Simulation summary

manganese at the Mo(110)//bcc Ta(110) coincidence interphase boundary, 0.63 nm² of interface per solute atom, supercell with 9:8 surface cells, rotation angle 19.5°, in-plane strains in Ta of 1.1% and 1.1% / r2SCAN meta-GGA (remark: this method missed its lab check; an idealized interface, with no sites tried inside the Ta; an atom of the conductor has entered the other material) / Rice-Wang strengthening energy per solute atom (positive = strengthening, negative = embrittling), solute remaining on the Ta surface: -1.17 eV / solute-induced change in work of separation, with the solute on the Ta side after fracture: -0.30 J/m²
HfO2:Gd (Pca2₁, 6.25% cation-site substitution, 1.56% of O sites vacant for charge balance), (001)-oriented film at +2% biaxial strain, single Hf30Gd2O63 special quasirandom structure / DFT-LDA (remark: not checked against measurements) / a: 5.303 angstrom / b-axis length: 5.095 angstrom / lattice parameter c: 4.964 angstrom
c-silicon, vacancy, μ_tot(q = -1) = 1 μB, μ_tot(q = -2) = 0 μB / DD-r2SCAN + one-dimensional multiphonon theory with HSE06 coupling (remark: the spin is unsure; a lower electronic state was found; one vibration describes it poorly; such values missed their lab check badly, and real capture can be far faster) / direct multiphonon electron capture cross-section at room temperature, charge state -1: 6.8e-18 cm²
bare Mo(110), ordered monolayer of the carboxylic acid C13H26O2 (R-COOH → RCOO* + ½ H2, R = dodecyl), 3.58 molecules per nm², 1 per cell / rev-vdW-DF2 (remark: this kind of calculation missed its lab check; a carboxylate has bent over, and binds through its carbon too) / z_max(molecules) − z_max(uncoated surface), excluding H atoms: 11.7 angstrom